Simulation summary

At the r2SCAN meta-GGA level, orthorhombic EuY3 (space group Imm2, #44) shows a mean Bader charge (Eu) of 0.46 e and a mean Bader charge (Y) of -0.13 e. According to r²SCAN+U+rVV10, cubic Cs2RbFeCl6 (space group Fm-3m, #225) has a mean Bader charge (Cs) of 0.89 e, a mean Bader charge (Rb) of 0.84 e, a mean Bader charge (Fe) of 1.71 e and a mean Bader charge (Cl) of -0.72 e. According to r²SCAN+rVV10, trigonal NaTlAu2Te2 (space group P-3m1, #164) has a mean Bader charge (Na) of 0.86 e, a mean Bader charge (Tl) of 0.51 e, a mean Bader charge (Au) of -0.41 e and a mean Bader charge (Te) of -0.27 e. At the r2SCAN meta-GGA level, monoclinic FeAl4 (space group C2/c, #15) shows a mean Bader charge (Fe) of -5.72 e and a mean Bader charge (Al) of 1.43 e. According to r2SCAN meta-GGA, La2MgGe3 (space group Pnma) has a mean Bader charge (La) of 1.47 e, a mean Bader charge (Mg) of 1.50 e and a mean Bader charge (Ge) of -1.48 e. According to r2SCAN meta-GGA, monoclinic CuMo2SbO8 (space group C2/c, #15) has a mean Bader charge (Cu) of 1.09 e, a mean Bader charge (Mo) of 2.76 e, a mean Bader charge (Sb) of 2.03 e and a mean Bader charge (O) of -1.08 e. At the r2SCAN meta-GGA level, SrRuZn3 (space group Pm-3m) shows a mean Bader charge (Sr) of 1.45 e, a mean Bader charge (Ru) of -0.97 e and a mean Bader charge (Zn) of -0.16 e. According to r²SCAN+rVV10, monoclinic CsTlWS4 (space group P2_1/m, #11) has a mean Bader charge (Cs) of 0.84 e, a mean Bader charge (Tl) of 0.68 e, a mean Bader charge (W) of 1.82 e and a mean Bader charge (S) of -0.83 e. At the r²SCAN+rVV10 level, C30H28F4N12O6 (space group P-1) shows a mean Bader charge (C) of 0.55 e, a mean Bader charge (H) of 0.19 e, a mean Bader charge (O) of -1.22 e, a mean Bader charge (N) of -0.98 e and a mean Bader charge (F) of -0.69 e. According to r²SCAN+rVV10, triclinic C19H15O2P (space group P-1, #2) has a mean Bader charge (C) of -0.04 e, a mean Bader charge (H) of 0.10 e, a mean Bader charge (P) of 1.72 e and a mean Bader charge (O) of -1.24 e. According to r2SCAN meta-GGA, rhombohedral Hf6AlN (space group R-3, #148) has a mean Bader charge (Hf) of 0.50 e, a mean Bader charge (Al) of -0.91 e and a mean Bader charge (N) of -2.07 e. At the r²SCAN+rVV10 level, monoclinic C16H6Cu2N16 (space group P2_1/c, #14) shows a mean Bader charge (Cu) of 1.22 e, a mean Bader charge (C) of 1.19 e, a mean Bader charge (N) of -1.40 e and a mean Bader charge (H) of 0.16 e. At the r²SCAN+rVV10 level, monoclinic CaGe3Se4 (space group Pm, #6) shows a mean Bader charge (Ca) of 1.48 e, a mean Bader charge (Ge) of 0.70 e and a mean Bader charge (Se) of -0.90 e. According to r²SCAN+rVV10, orthorhombic EuAl2Se2S2 (space group Cccm, #66) has a mean Bader charge (Eu) of 1.52 e, a mean Bader charge (Al) of 2.29 e, a mean Bader charge (Se) of -1.49 e and a mean Bader charge (S) of -1.56 e. According to r²SCAN+rVV10, monoclinic K2TlCdBr6 (space group P2_1/c, #14) has a mean Bader charge (K) of 0.86 e, a mean Bader charge (Tl) of 0.88 e, a mean Bader charge (Cd) of 1.07 e and a mean Bader charge (Br) of -0.61 e. According to r2SCAN meta-GGA, tetragonal TaVFe2 (space group P4/mmm, #123) has a mean Bader charge (Ta) of 0.71 e, a mean Bader charge (V) of 0.83 e and a mean Bader charge (Fe) of -0.77 e. According to r2SCAN meta-GGA, monoclinic ordered Ba0.5Sr0.375Ca0.125 (space group C2/m, #12) has a mean Bader charge (Ba) of 0.27 e, a mean Bader charge (Sr) of -0.01 e and a mean Bader charge (Ca) of -1.04 e. At the r2SCAN meta-GGA level, rhombohedral Sc4Ru2PdSn (space group R-3m, #166) shows a mean Bader charge (Sc) of 1.52 e, a mean Bader charge (Ru) of -1.69 e, a mean Bader charge (Pd) of -1.54 e and a mean Bader charge (Sn) of -1.14 e. At the r2SCAN meta-GGA level, monoclinic Ca2TiTaN4 (space group P2/m, #10) shows a mean Bader charge (Ca) of 1.38 e, a mean Bader charge (Ti) of 1.98 e, a mean Bader charge (Ta) of 2.45 e and a mean Bader charge (N) of -1.80 e. At the r2SCAN meta-GGA level, orthorhombic YbNiC2 (space group Amm2, #38) shows a mean Bader charge (Yb) of 1.61 e, a mean Bader charge (Ni) of 0.16 e and a mean Bader charge (C) of -0.89 e. According to r2SCAN meta-GGA, rhombohedral LaMg2Au2Zn2 (space group R-3m, #166) has a mean Bader charge (La) of 1.56 e, a mean Bader charge (Mg) of 1.51 e, a mean Bader charge (Au) of -2.12 e and a mean Bader charge (Zn) of -0.17 e. At the r2SCAN meta-GGA level, FeAu2 (space group C2/m) shows a mean Bader charge (Fe) of 0.63 e and a mean Bader charge (Au) of -0.32 e. According to r2SCAN meta-GGA, monoclinic MgIrGa4 (space group C2/m, #12) has a mean Bader charge (Mg) of 1.60 e, a mean Bader charge (Ir) of -1.63 e and a mean Bader charge (Ga) of 0.01 e. According to r²SCAN+rVV10, monoclinic C10H8CoN2S2 (space group C2/c, #15) has a mean Bader charge (N) of -1.36 e, a mean Bader charge (H) of 0.08 e, a mean Bader charge (Co) of 1.06 e, a mean Bader charge (C) of 0.17 e and a mean Bader charge (S) of -0.31 e. According to r2SCAN meta-GGA, rhombohedral La3EuZr4O14 (space group R-3m, #166) has a mean Bader charge (La) of 2.17 e, a mean Bader charge (Eu) of 2.10 e, a mean Bader charge (Zr) of 2.68 e and a mean Bader charge (O) of -1.38 e. According to r²SCAN+U+rVV10, Li2CeMnCl8 (space group P2/m) has a mean Bader charge (Li) of 0.91 e, a mean Bader charge (Ce) of 2.20 e, a mean Bader charge (Mn) of 1.45 e and a mean Bader charge (Cl) of -0.69 e. According to r2SCAN meta-GGA, cubic Co2As (space group Fm-3m, #225) has a mean Bader charge (Co) of 0.15 e and a mean Bader charge (As) of -0.29 e. At the r²SCAN+rVV10 level, orthorhombic BaAuAs2 (space group Cmcm, #63) shows a mean Bader charge (Ba) of 1.34 e, a mean Bader charge (Au) of -0.48 e and a mean Bader charge (As) of -0.43 e. At the r2SCAN meta-GGA level, monoclinic IrZnSn4 (space group C2/m, #12) shows a mean Bader charge (Ir) of -1.23 e, a mean Bader charge (Zn) of 0.26 e and a mean Bader charge (Sn) of 0.24 e. According to r²SCAN+rVV10, monoclinic C2H9Cl2N5 (space group P2_1/c, #14) has a mean Bader charge (C) of 1.84 e, a mean Bader charge (H) of 0.50 e, a mean Bader charge (N) of -1.33 e and a mean Bader charge (Cl) of -0.77 e. At the r2SCAN meta-GGA level, monoclinic NaBeGaCl4 (space group P2_1/m, #11) shows a mean Bader charge (Na) of 0.90 e, a mean Bader charge (Be) of 1.72 e, a mean Bader charge (Ga) of 0.79 e and a mean Bader charge (Cl) of -0.85 e. At the r2SCAN meta-GGA level, Pd2InSn2 (space group Pmmn) shows a mean Bader charge (Pd) of -0.69 e, a mean Bader charge (In) of 0.56 e and a mean Bader charge (Sn) of 0.41 e.